Computed values

Task: estimate the RPBE//rev-vdW-DF2 result for the surface reaction AlCl(ads) → Al(ads) + Cl(ads) on Co(0001).
Answer: activation barrier from the adsorbed reactant 1.09 eV and energy of the transition state relative to the gas-phase reactant -1.15 eV

Q: What does r2SCAN give for an O atom (bonded to 4 In; 2.90 Å from the defect) at interstitial H (charge +1; as a hydroxyl; nearest metals In at 2.6 Å, In at 2.6 Å, Ga at 2.8 Å, In at 2.8 Å and In at 3.2 Å) in amorphous indium gallium oxide with an atomic In:Ga ratio of 3:1 (remark: such values missed their lab check; a learned potential made the glass; includes a lasting rearrangement of the glass)?
A: The quadrupole coupling C_Q of ¹⁷O is -3.12 MHz and the field-gradient asymmetry η is 0.30.

Task: estimate the r2SCAN result for interstitial F in a non-crystalline In-Ga-Zn mixed oxide (In:Ga:Zn = 2:3:1 by moles of metal) (at a site where it rests at charge -1 as a fluoride ion, with F bonded to In at 2.21 Å, In at 2.23 Å, In at 2.44 Å, In at 2.46 Å, Fermi level at the conduction band minimum, against ½F2) (remark: a learned potential made the glass; not checked against measurements; one site in one model).
Answer: formation energy (charge -1) -3.06 eV

Task: estimate the rev-vdW-DF2 result for atomic H adsorbed on Ni/Si-terminated NiSi(111) precovered with 1.3 (Cp) per nm² (supercell area of 1.54 nm²).
Answer: shortest bond from adsorbate H to surface Si 1.51 Å